{"formula": "RhNi₂Y₃Sb₃", "sg": "Pnma", "xc": "DFT (r2SCAN)", "G [GPa]": 50, "Young's modulus E [GPa]": 130}
{"formula": "Pt₇Cu₆AgCa₂O₂₄", "sg": "P-1", "xc": "r2SCAN+U", "G [GPa]": 82, "Young's modulus E [GPa]": 217}
{"formula": "Ir₄Rh₂Cr", "sg": "P-31m", "xc": "DFT (r2SCAN)", "G [GPa]": 168, "Young's modulus E [GPa]": 425}
{"formula": "Ti₂ZrC₃", "sg": "P-3m1", "xc": "r2SCAN+rVV10", "G [GPa]": 181, "Young's modulus E [GPa]": 438}
{"formula": "Lu6Y4Te15", "sg": "R-3c", "xc": "r2SCAN+D4", "G [GPa]": 21, "Young's modulus E [GPa]": 56}
{"formula": "MgAgPS₄", "sg": "Pc", "xc": "r2SCAN+rVV10", "G [GPa]": 15, "Young's modulus E [GPa]": 40}
{"formula": "Pb₅Cu₄Nb₅", "sg": "Cmmm", "xc": "r2SCAN+U", "G [GPa]": 15, "Young's modulus E [GPa]": 40}
{"formula": "AuNb₂TaC₂S", "sg": "R3m", "xc": "DFT (r2SCAN)", "G [GPa]": 86, "Young's modulus E [GPa]": 224}